At the r2SCAN+U level, Co2Mn3O8 (P4332) shows a magnetic moment of 0.23 μB/atom.
At the r2SCAN+U level, the (01-18) surface of BaLa2O4 (R-3m) shows a surface energy of 0.75 J/m2.